Calculated properties

NaCa3RuO6 (R-3c) by r2SCAN meta-GGA -> density 4.15 g/cm^3, decomposition energy (negative if stable) -27 meV atom⁻¹, cohesion energy 5.25 eV atom⁻¹
rutile hafnium(IV) oxide by r2SCAN+U -> density 9.27 g/cm^3 [experimental value: HfO2 (phase not stated): density = 10.2 g/cm³]
SrMnGeO5 (P2_12_12_1) by r2SCAN+U -> density 5.35 g/cm^3, decomposition energy (negative if stable) -5 meV atom⁻¹
InGaS (P3m1) by r2SCAN+rVV10 -> density 4.80 g/cm^3, decomposition energy (negative if stable) 126 meV atom⁻¹, cohesion energy 3.31 eV atom⁻¹, density of states at the Fermi level 0.29 per eV per atom